- monoclinic Au9Sn (No. 12): PET-OMat-S (machine-learned potential) (remark: without LO-TO splitting) top optical phonon 126 cm-1
- trigonal Rb2KRhCl6 (No. 164): PBEsol (remark: without LO-TO splitting) top optical phonon 320 cm-1
- tetragonal Ba2Cu3BiO6 (No. 123): MACE-MPA-0 (machine-learned potential) (remark: without LO-TO splitting) top optical phonon 606 cm-1
- SrCu2AsSb (P4/nmm): SevenNet-0 (machine-learned potential) (remark: without LO-TO splitting) top optical phonon 179 cm-1
- monoclinic Fe2CoPt3 (No. 10): EAM (force field) (remark: without LO-TO splitting) top optical phonon 239 cm-1
- tetragonal YZrAs (No. 129): PBEsol (remark: without LO-TO splitting) top optical phonon 266 cm-1
- monoclinic Fe2CoPdNi2 (No. 12): EAM (force field) (remark: without LO-TO splitting) top optical phonon 287 cm-1
- MgZr2Mo (P4/mmm): PBEsol (remark: without LO-TO splitting) top optical phonon 255 cm-1
- tetragonal SrMgZn (No. 129): MACE-MPA-0 (machine-learned potential) (remark: without LO-TO splitting) top optical phonon 203 cm-1
- Ti6MoCo5 (Immm): PBEsol (remark: without LO-TO splitting) top optical phonon 316 cm-1
- orthorhombic Ta2InSe2S2 (No. 44): PBEsol (remark: without LO-TO splitting) top optical phonon 355 cm-1
- ScZrInGa (P4mm): PBEsol (remark: without LO-TO splitting) top optical phonon 229 cm-1